TM gives Hf3AgCu2 (space group P4/mmm, #123) a density of electronic states g(E) within roughly 0.2 eV on either side of the Fermi level of 1.316 states/eV per atom.

HSE12 gives SrPdP (space group I41md, #109) (-0.5% uniaxial strain along [100]) a density of electronic states g(E) within roughly 0.2 eV on either side of the Fermi level of 0.317 states/eV per atom, a strain energy of 0.179 meV atom⁻¹ and a uniaxial stress (tension positive) of -0.471 GPa.

LDA (VWN) predicts that SrMg2InAl (space group I4mm, #107) has a density of electronic states g(E) within roughly 0.2 eV on either side of the Fermi level of 0.559 states/eV per atom.

DFT (PBEsol) predicts that La2PdCu (space group Amm2, #38) has a density of electronic states g(E) within roughly 0.2 eV on either side of the Fermi level of 1.019 states/eV per atom, a mean carrier speed at the Fermi energy of 2.942 10⁵ m/s, a G_VRH of 13.62 GPa, an E_Hill of 38.01 GPa, a Drude ħω_p (rms average over x, y and z) of 3.684 eV and a direction-averaged ρλ of 13.50 10⁻¹⁶ Ω m².

DFT (PBEsol) predicts that A15 Nb3Au (+0.5% biaxial strain in the (110) plane) has a density of electronic states g(E) within roughly 0.2 eV on either side of the Fermi level of 1.396 states/eV per atom, a strain energy of 0.792 meV atom⁻¹ and an avg. in-plane stress (+ = tension) of 1.399 GPa.

HSE06 hybrid DFT gives V4GaSnC2 (space group P-6m2, #187) a density of electronic states g(E) within roughly 0.2 eV on either side of the Fermi level of 0.402 states/eV per atom, a G_VRH of 114.6 GPa, an E_Hill of 286.3 GPa, an elastic tensor component C11 of 324.6 GPa, an elastic tensor component C12 of 104.8 GPa and an elastic tensor component C13 of 136.6 GPa.

BLYP gives YRu2RhB2 (space group Cmmm, #65) a density of electronic states g(E) within roughly 0.2 eV on either side of the Fermi level of 0.574 states/eV per atom.

HISS predicts that aluminum diboride (AlB2) (space group P6/mmm, #191) (-0.5% uniaxial strain along [0001]) has a density of electronic states g(E) within roughly 0.2 eV on either side of the Fermi level of 0.101 states/eV per atom, a strain energy of 0.377 meV atom⁻¹ and a uniaxial stress (tension positive) of -2.603 GPa.

r2SCAN meta-GGA gives PdAg3 (space group P63/mmc) a density of electronic states g(E) within roughly 0.2 eV on either side of the Fermi level of 0.262 states/eV per atom.

DFT (PBEsol) gives AuPd2Sn (space group P4/mmm) (on the lattice of AuAg2Sn) a density of electronic states g(E) within roughly 0.2 eV on either side of the Fermi level of 0.499 states/eV per atom, a mean carrier speed at the Fermi energy of 5.329 10⁵ m/s, a Drude ħω_p (rms average over x, y and z) of 5.100 eV, a Drude plasma frequency for light polarized in the basal plane of 4.648 eV, a Drude plasma frequency for light polarized along c of 5.902 eV and a direction-averaged ρλ of 11.89 10⁻¹⁶ Ω m².

DFT (PBEsol) gives CoPdCu2In (space group P3m1) (on the lattice of CoPdAu2In) a density of electronic states g(E) within roughly 0.2 eV on either side of the Fermi level of 1.081 states/eV per atom, an electron spin polarization in an energy window around EF of -61.97 % and a largest on-site spin moment of 1.941 Bohr magnetons.

HISS gives Cd2HgCu2S5 (space group R3m, #160) a density of electronic states g(E) within roughly 0.2 eV on either side of the Fermi level of 0.394 states/eV per atom.

DFT (PBEsol) gives YPd2Ga (space group Fm-3m, #225) a density of electronic states g(E) within roughly 0.2 eV on either side of the Fermi level of 0.499 states/eV per atom, a mean carrier speed at the Fermi energy of 6.623 10⁵ m/s, an elastic tensor component C11 of 146.0 GPa, an elastic tensor component C12 of 112.8 GPa, an elastic tensor component C44 of -12.16 GPa and a Drude ħω_p (rms average over x, y and z) of 5.728 eV.

DFT-LDA gives Hf2CCd (space group R3m, #160) a density of electronic states g(E) within roughly 0.2 eV on either side of the Fermi level of 0.563 states/eV per atom and a mean carrier speed at the Fermi energy of 3.400 10⁵ m/s.

r²SCAN+SOC gives YPt3P (space group P4mm, #99) (-3% biaxial strain in the (001) plane, other dimensions held) a density of electronic states g(E) within roughly 0.2 eV on either side of the Fermi level of 0.379 states/eV per atom, a strain energy of 43.18 meV atom⁻¹ and an avg. in-plane stress (+ = tension) of -14.50 GPa.

OFR2 predicts that ScZrGa (space group I4mm, #107) (on the lattice of ScZrAl) has a density of electronic states g(E) within roughly 0.2 eV on either side of the Fermi level of 0.804 states/eV per atom and a mean carrier speed at the Fermi energy of 3.077 10⁵ m/s.